First-principles data

Q: What does HSE06 give for triclinic CaCdMg2SeTe3 in P1, No. 1?
A: The ΔE vs. Immm order is -3.380 meV per atom.